Computed values

Calculations on ZnGa₂O₂ [Pnnm] with r²SCAN+rVV10 yield a magnetic moment per atom of 0.00 μB/atom.
With r²SCAN+rVV10, we obtain for Ga₂AlSbTe₆ [R3̄m] a magnetic moment per atom of 0.00 μB/atom.